First-principles data

compound	space group	method	result
KScTeSe	R3m	hybrid DFT (HSE06)	theoretical energy band gap 1.63 eV
ScZr$_{2}$Co$_{2}$	P4/mbm	DFT (r2SCAN)	cell volume per atom 17.8 Å3/atom
Nb$_{14}$RhGa	Cmmm	DFT (r2SCAN)	volume-normalised absorption cross-section of a small spherical particle in water over 400–700 nm 13 μm²/μm³; volume-normalised absorption cross-section of a small spherical particle in water over 700–1350 nm 3.2 μm²/μm³
K$_{5}$AgO$_{2}$Se	P4/mmm	r2SCAN+rVV10	formation energy per atom -1.17 eV atom⁻¹
HfSiAs	P4/nmm	DFT (r2SCAN)	unscreened Drude plasma energy 5.19 eV; lowest principal unscreened plasma frequency 2.67 eV; ħω of the lowest plasmon 19.61 eV; percentage of solar radiation absorbed by an opaque slab 48 %; T$_{lum}$ (film thickness 10 nm) 29 %; width of the energy range where the principal components of Re ε differ in sign 0.00 eV
Ce2NCl2F	Ibam	r2SCAN+U	electron effective mass along [100] 0.95 m0; effective mass of electrons along the crystallographic c axis 0.96 m0; m$_{e}$* along b 6.5 m0
NaCe$_{5}$Te$_{8}$	I-4	r2SCAN+rVV10	theoretical energy band gap 0.90 eV
Mg$_{14}$ZnFeO$_{16}$	Pmmm	r2SCAN+U	effective mass of electrons 0.41 m0
Sr$_{3}$CoRhO$_{6}$	C2/c	r2SCAN+U	⟨μ$_{spin}$(Co)⟩ including induced moments 3 μ_B; ⟨μ$_{spin}$(Rh)⟩ including induced moments 1 μ_B
Sr6PdPt	Amm2	r2SCAN+rVV10	(ρλ)_max (worst transport axis) 81.2 ×10⁻¹⁶ Ω m²
Cs3UBr2Cl6	C2/m	r2SCAN+U	effective DOS N$_{v}$ (T = 300 K) 2.3e+21 cm^-3; VB1–VB2 splitting in the spin channel of the VBM 0.00 eV; separation of the valence-band edges of the two spin channels 0.00 eV
ordered LaGa$_{1.5}$Al$_{1.5}$	P-6m2	DFT (r2SCAN)	imaginary dielectric function ε$_{2}$ (interband only) at 0.5 eV 32; imaginary dielectric function ε$_{2}$ (interband only) at 0.75 eV 35; imaginary dielectric function ε$_{2}$ (interband only) at 1 eV 37; imaginary dielectric function ε$_{2}$ (interband only) at 1.25 eV 39; imaginary dielectric function ε$_{2}$ (interband only) at 1.5 eV 40; imaginary dielectric function ε$_{2}$ (interband only) at 2 eV 29
Gd2MoO6	C2/c	DFT (r2SCAN)	B/G 2.18; longitudinal wave velocity 5.21 km/s; transverse wave speed c$_{T}$ 2.78 km/s; Debye velocity 3.10 km/s; Debye temperature θ$_{D}$ 391 K; κ$_{ph}$,min 1.1 W/(m·K)
NbMnRuGa	F-43m	DFT (r2SCAN)	d$_{NN}$(Mn–Ga) 2.68 Å; d$_{NN}$(Nb–Mn) 2.68 Å; d$_{NN}$(Nb–Ru) 2.68 Å
Mg$_{5}$MnRh$_{6}$	Cmmm	DFT (r2SCAN)	magnetization M 0.00 Bohr magnetons per atom
LaIrZnAl	R3m	DFT (r2SCAN)	perceptual lightness L* 75; colour parameter a* 7; b* coordinate in CIELAB colour space 0.00; C* value in CIELAB color space 7